Computed values

- AlZn5Ni6 (No. 10): DFT (r2SCAN) magnetization M 0.0 μ_B/atom
- TaHf5C6 (No. 12), (10-1)-oriented surface: DFT (r2SCAN) WF 3.7 eV
- Ir2Sc6O (No. 14), (010)-oriented surface: DFT (r2SCAN) WF 2.8 eV
- SnRbTe2 (No. 140): r2SCAN+rVV10 E_form -0.7 eV/atom
- Ru2GeP (P21/m), spin-orbit: if heavy: DFT (r2SCAN) logarithmic average phonon frequency ω_log in r2SCAN, including any spin-orbit correction 21.6 meV, λ⟨ω²⟩ (r2SCAN, with any SOC correction) 174 meV²
- orthorhombic VInO4: DFT (r2SCAN) r2SCAN phonon thermal conductivity in the a direction at 300 K from Boltzmann transport theory 14.86 W/(m·K), κ_lat,b (300 K, BTE, r2SCAN) 9.25 W/(m·K), lattice contribution to the c-axis thermal conductivity at 300 K from Boltzmann transport theory at the r2SCAN level 11.43 W/(m·K), phonon MFP at 50% of cumulative κ_L at 300 K from the Boltzmann transport equation with r2SCAN 79.4 nm, isotropic average of the lattice thermal conductivity tensor at 300 K without isotopic disorder (phonon Boltzmann equation, r2SCAN meta-GGA) 11.86 W/(m·K), four-phonon (4ph) share of scattering among the phonons responsible for heat transport at 300 K from the Peierls–Boltzmann equation in r2SCAN 6.6 %
- ordered Sr0.2Ca0.8O (No. 12): hybrid DFT (HSE06) calculated minimum direct band gap 5.48 eV, calculated band gap in the presence of spin-orbit coupling 5.14 eV
- Sr3P14 (No. 14): DFT (r2SCAN) crystal density 2.85 g cm⁻³, formation energy with respect to competing phases 3 meV per atom, cohesive energy per atom 3.67 eV/atom
- IrSr2 (No. 225), (111)-oriented surface: DFT (r2SCAN) WF 2.4 eV
- Ga2InTe3 (No. 12): phonons at Γ and the response to a field (r2SCAN) total (electronic + ionic) dielectric constant passed to AMSET 10.1, ħω_po 21 meV
- CuAg2AsS4 (No. 82): r2SCAN+rVV10 cell volume per atom 21 Å³ per atom
- CsHgTl4 (P-6m2): DFT (r2SCAN) E_form -0.1 eV/atom